{"compound": "CdHgMg2Te4", "space_group": "P3m1", "method": "r2SCAN", "incompressibility [GPa]": 39}
{"compound": "Pb6S5", "space_group": "C2/m", "method": "PET-OMat-S (machine-learned potential)", "softest optical mode frequency at q = 0 (negative if unstable) [cm⁻¹]": 19.67}